Computed values

Q: What does r2SCAN give for hexagonal HfVInC (#186)?
A: The formation energy is -0.57 eV per atom.

Q: What does r2SCAN+rVV10 give for kurnakovite (MgB3O3(OH)5·5H2O)?
A: The formation energy is -1.59 eV per atom.

Task: estimate the r2SCAN result for Hf5Fe6Al (Immm).
Answer: formation energy -0.14 eV per atom

Task: estimate the r2SCAN result for monoclinic Sr6Pd3Ag (#11).
Answer: formation energy -0.41 eV per atom

Task: estimate the r2SCAN result for hexagonal WMoRu6 (#187).
Answer: formation energy -0.05 eV per atom

Q: What does r2SCAN+rVV10 give for tetragonal LiAgAl2Te4 (#82)?
A: The formation energy is -0.61 eV per atom.

Task: estimate the r2SCAN result for tetragonal Hf2MnZn (#123).
Answer: formation energy -0.16 eV per atom

Q: What does r2SCAN give for skutterudite NdOs4Sb12?
A: The formation energy is -0.22 eV per atom.

Task: estimate the r2SCAN+rVV10 result for monoclinic K3Pm2TmSe6 (#12).
Answer: formation energy -2.04 eV per atom

Task: estimate the r2SCAN+rVV10 result for trigonal K3Ag2PbCl9 (#164).
Answer: formation energy -1.43 eV per atom

Q: What does r2SCAN give for tetragonal WPt6Ga (#123)?
A: The formation energy is -0.33 eV per atom.

Task: estimate the r2SCAN result for tetragonal FrReO4 (#88).
Answer: formation energy -2.02 eV per atom

Q: What does r2SCAN+rVV10 give for monoclinic C8H5BrN4 (#14)?
A: The formation energy is 0.09 eV per atom.

Q: What does r2SCAN give for hexagonal LiPd (#187)?
A: The formation energy is -0.41 eV per atom.

Task: estimate the r2SCAN result for CrFeB2 (Amm2).
Answer: formation energy -0.35 eV per atom

Q: What does r2SCAN give for Ti2Ta8Ir (C2/m)?
A: The formation energy is -0.14 eV per atom.

Q: What does r2SCAN give for α-pentalithium gallate?
A: The formation energy is -2.10 eV per atom.

Task: estimate the r2SCAN+rVV10 result for C4H3Br3N2 (P-1).
Answer: formation energy 0.07 eV per atom

Task: estimate the r2SCAN result for hexagonal ZrTiB4 (#191).
Answer: formation energy -1.07 eV per atom

Q: What does r2SCAN give for orthorhombic KPdPu2S4 (#63)?
A: The formation energy is -1.71 eV per atom.

Task: estimate the r2SCAN+rVV10 result for K2Sc2SnS6 (C2/m).
Answer: formation energy -1.64 eV per atom

Task: estimate the r2SCAN result for tetragonal Sc4IrGa3 (#123).
Answer: formation energy -0.76 eV per atom

Q: What does r2SCAN+U give for orthorhombic TiTaO4 (#65)?
A: The formation energy is -3.19 eV per atom.

Task: estimate the r2SCAN+rVV10 result for rhombohedral K2HgSnI6 (#146).
Answer: formation energy -0.89 eV per atom